DFT-HSE06 run on interstitial N near the interface of SiO2 on Si3N4, 1.2 Å into the amorphous SiO2 from interface 1, bonded to 1 N at charge +3, bonded to 3 Si at charge -3 (remark: one site in one model; includes a wider rearrangement of the stack; the defect moves or rebonds away from this site; not converged with the cell's size; its depth differs with its charge; this method missed its lab check) finished: transition level above valence band of amorphous Si3N4 (-1/-3) = 2.75 eV, transition level below conduction band of amorphous Si3N4 (-1/-3) = 1.69 eV, transition level above valence band of amorphous SiO2 (-1/-3) = 5.17 eV, transition level below conduction band of amorphous SiO2 (-1/-3) = 2.31 eV